Calculated properties

Task: estimate the DFT (r2SCAN) result for GaN (F-43m) (in shear on (111) along [11-2], other stresses relaxed).
Answer: Ga-N bond length (most elongated bond of this type) under a shear strain of 0% 1.950 Å, Ga-N bond length (most elongated bond of this type) under a shear strain of 1.4% 1.951 Å, Ga-N bond length (most elongated bond of this type) under a shear strain of 3.5% 1.951 Å, Ga-N bond length (most elongated bond of this type) under a shear strain of 7% 1.953 Å, Ga-N bond length (most elongated bond of this type) under a shear strain of 10.5% 1.956 Å and Ga-N bond length (most elongated bond of this type) under a shear strain of 14% 1.960 Å

Task: estimate the DFT (r2SCAN) result for an ordered alloy with N on 1 of 8 As sites in GaAs (F-43m) (neutral Ga8As7N cell of symmetry F-43m, in tension along [111], other stresses relaxed).
Answer: Ga-N bond length (most elongated bond of this type) under a tensile strain of 0% 2.120 Å, Ga-N bond length (most elongated bond of this type) under a tensile strain of 1% 2.139 Å, Ga-N bond length (most elongated bond of this type) under a tensile strain of 2.5% 2.168 Å, Ga-N bond length (most elongated bond of this type) under a tensile strain of 3.8% 2.204 Å, Ga-N bond length (most elongated bond of this type) under a tensile strain of 4.4% 2.227 Å and Ga-N bond length (most elongated bond of this type) under a tensile strain of 5% 2.237 Å